DFT results

Ge substitutional at the In site of freestanding single-layer InSe by HSE (remark: not checked against measurements) -> formation energy when neutral (from diamond-structure Ge and solid In) 1.79 eV
5-layer stack of BN in Ab Bc Ca Ab Ca stacking, site letters run upward through the stack, cations lowercase and anions uppercase by r2SCAN+rVV10 (remark: not checked against measurements) -> electrostatic potential offset of layer 2 relative to layer 1 (averaged over each layer's atoms, layers labelled from the bottom) 143.2 mV, areal density of electrons transferred upward from layer 1 to layer 2 -3.26 ×10¹² cm⁻², electrostatic potential offset of layer 3 relative to layer 2 (averaged over each layer's atoms, layers labelled from the bottom) 126.1 mV, areal density of electrons transferred upward from layer 2 to layer 3 -3.21 ×10¹² cm⁻², electrostatic potential offset of layer 4 relative to layer 3 (averaged over each layer's atoms, layers labelled from the bottom) 118.3 mV, areal density of electrons transferred upward from layer 3 to layer 4 -3.22 ×10¹² cm⁻²
WS2 (3 layers, stacking AbA/CaC/AbA), site order bottom to top, uppercase = anion, symmetric double-gate doping, Tel = 300 K, fixed ions by DFT-LDA (remark: not checked against measurements) -> fraction of carriers in layer 1 from the bottom at a hole density of 0.3×10¹³ cm⁻² 0.23, fraction of carriers in layer 2 from the bottom at a hole density of 0.3×10¹³ cm⁻² 0.55, fraction of carriers in layer 3 from the bottom at a hole density of 0.3×10¹³ cm⁻² 0.23, fraction of carriers in layer 1 from the bottom at an electron density of 0.3×10¹³ cm⁻² 0.23, fraction of carriers in layer 2 from the bottom at an electron density of 0.3×10¹³ cm⁻² 0.55, fraction of carriers in layer 3 from the bottom at an electron density of 0.3×10¹³ cm⁻² 0.23
atomic O adsorbed on bare TiN(100), coverage 0.86 per nm² by vdW-DF2 (remark: the same calculation in r2SCAN+rVV10 missed its lab check; a bond of the surface opens) -> adsorption energy, defined as E(adsorbate/surface) − E(surface) − E(free adsorbate) -6.25 eV, E_ads (vs. ½ O2) -3.56 eV